Simulation summary

At the r²SCAN level, monoclinic Ga2RhSc2 (C2/m) shows a ρλ figure of merit along the worst transport axis of 64.3 ×10⁻¹⁶ Ω m².
According to r²SCAN, hexagonal In2CuHf6 (P-62m) has a ρλ figure of merit along the worst transport axis of 59.5 ×10⁻¹⁶ Ω m².
At the r²SCAN level, orthorhombic Au3SiBi (Imma) shows a ρλ figure of merit along the worst transport axis of 44.6 ×10⁻¹⁶ Ω m².
According to r²SCAN, Ga5AlSn (P4/mmm) has a ρλ figure of merit along the worst transport axis of 9.67 ×10⁻¹⁶ Ω m².
According to r²SCAN, monoclinic Rh3CrAs4 (Pm) has a ρλ figure of merit along the worst transport axis of 105 ×10⁻¹⁶ Ω m².
At the r²SCAN level, tetragonal Sn2AlY2 (P4/mbm) shows a ρλ figure of merit along the worst transport axis of 22.2 ×10⁻¹⁶ Ω m².
According to r²SCAN, hexagonal Ni5Mn (P-62m) has a ρλ figure of merit along the worst transport axis of 12.8 ×10⁻¹⁶ Ω m² and a current spin polarization of 75 %.
At the r²SCAN level, tetragonal Al8Au4SrSi (I4/mmm) shows a ρλ figure of merit along the worst transport axis of 55.2 ×10⁻¹⁶ Ω m².
According to r²SCAN, tetragonal Au2SrBa (P4/mmm) has a ρλ figure of merit along the worst transport axis of 14.6 ×10⁻¹⁶ Ω m².
At the r²SCAN level, tetragonal Ru5CoHf2B2 (P4/mbm) shows a ρλ figure of merit along the worst transport axis of 27.1 ×10⁻¹⁶ Ω m² and a current spin polarization of 33 %.
At the r²SCAN level, hexagonal In3Ir2RhY3 (P-62m) shows a ρλ figure of merit along the worst transport axis of 29.3 ×10⁻¹⁶ Ω m².
At the r2SCAN+rVV10 level, orthorhombic Am2CuKSe4 (Cmcm) shows a ρλ figure of merit along the worst transport axis of 90.7 ×10⁻¹⁶ Ω m² and a current spin polarization of 100 %.
According to r²SCAN, NiRhPt2 (P4/mmm) has a ρλ figure of merit along the worst transport axis of 5.44 ×10⁻¹⁶ Ω m² and a current spin polarization of -1 %.
According to r²SCAN, orthorhombic Ga2AgYb (Pnma) has a ρλ figure of merit along the worst transport axis of 37.5 ×10⁻¹⁶ Ω m².
According to r²SCAN, orthorhombic Co6ZrSc5 (Cmmm) has a ρλ figure of merit along the worst transport axis of 17.0 ×10⁻¹⁶ Ω m² and a current spin polarization of 44 %.
According to r²SCAN, NiMnNp2S5 (Cmc21) has a ρλ figure of merit along the worst transport axis of 236 ×10⁻¹⁶ Ω m² and a current spin polarization of 100 %.
According to r²SCAN, tetragonal InRu2Y2 (P4/mbm) has a ρλ figure of merit along the worst transport axis of 28.5 ×10⁻¹⁶ Ω m².
According to r²SCAN, TaNb2Mn (P4/mmm) has a ρλ figure of merit along the worst transport axis of 15.8 ×10⁻¹⁶ Ω m².
At the r²SCAN level, ZnGa6Al (C2/m) shows a ρλ figure of merit along the worst transport axis of 12.3 ×10⁻¹⁶ Ω m².
At the r²SCAN level, hexagonal SnNi2Mg (P6_3/mmc) shows a ρλ figure of merit along the worst transport axis of 13.0 ×10⁻¹⁶ Ω m².
At the r²SCAN level, TiFeC (P-62m) shows a ρλ figure of merit along the worst transport axis of 54.4 ×10⁻¹⁶ Ω m².
At the r²SCAN level, hexagonal Ag2Mg3La (P6/mmm) shows a ρλ figure of merit along the worst transport axis of 16.9 ×10⁻¹⁶ Ω m².
At the r²SCAN level, tetragonal AlZn4Ca5 (P4/mmm) shows a ρλ figure of merit along the worst transport axis of 13.5 ×10⁻¹⁶ Ω m².
At the r²SCAN level, monoclinic ZrScS3 (P2_1/m) shows a ρλ figure of merit along the worst transport axis of 94.0 ×10⁻¹⁶ Ω m².